| Formula | Case | Method | Remark | Shortest Mo-O bond distance [Å] | Longest Mo-O bond distance [Å] | Shortest Mo–Mo bond [Å] | Maximum Mo–Mo bond length [Å] | Surface–adsorbate Mo–Cl bond length [Å] |
|---|---|---|---|---|---|---|---|---|
| Mo(110)-(2×1) with 0.5 ML of O in threefold hollow sites | surface Mo atom (bonded to 2 O and 10 Mo, and to Cl of the adsorbate; 1.1 Å below the adsorbate-free surface's top heavy atom) beside reacted SiH2Cl2 (split into ClH2Si (on O) and Cl (on Mo)), coverage = 0.89/nm2 | r2SCAN+rVV10 | other products may be lower | 2.04 | 2.22 | 2.68 | 3.17 | 2.55 |